With DFT-PBEsol, we obtain for tetragonal LiLuO₂ in I4₁/amd a ρ of 7.566 g cm⁻³, a ⟨dNN⟩ of 2.189 Å, an a-axis length of 4.353 Å, a unit cell dimension c of 9.911 Å and a mean Lu-site bond distance (CN = 6) of 2.206 Å. When it is measured, a = 4.37, c = 9.95 Å (tetragonal, α-LiFeO2 type, X-ray diffraction). With DFT (LDA), we obtain for Heusler ScAu₂Al a cell volume per atom of 16.8 Å³/atom. With DFT-PBEsol, we obtain for rhombohedral ScAlN₂ in R3m (-0.8% uniaxial strain along [1-100]) an average strain perpendicular to the loading direction of 0.233 %. With DFT-PBEsol, we obtain for hexagonal MgMoN₂ in P6₃/mmc (+2% biaxial strain in the (0001) plane, other dimensions held) a strain energy of 16.30 meV atom⁻¹ and an average in-plane normal stress (+ tensile, − compressive) of 13.36 GPa.